Simulation summary

Crystal	Symmetry	Method	R(450 nm) [%]	R(550 nm) [%]	R(633 nm) [%]	R(650 nm) [%]
Co2MnIn	P4/mmm	r2SCAN	51	48	46	46
Nb2Si	P-62m	r2SCAN	49	61	57	57
La3SnO6	Cmc2_1	r2SCAN	13	10	12	14
Sc4CuGa3	R-3m	r2SCAN	49	53	54	53
HfNbBi	C2/m	r2SCAN	49	51	52	51
Sc3Pd2Au2	C2/m	r2SCAN	41	41	47	48
TiPt7Si2	I4/mmm	r2SCAN	57	59	60	60
AgAu7	Fm-3m	r2SCAN	39	54	93	94
ScHf3Pd4	Pm	r2SCAN	42	49	51	51
Nb2V3Mo3	Immm	r2SCAN	58	63	63	63
Ba2GeAsP	P2_1/m	r2SCAN+rVV10	32	32	34	37
Cs2Pd2ThTe4	C2/m	r2SCAN+rVV10	34	32	28	27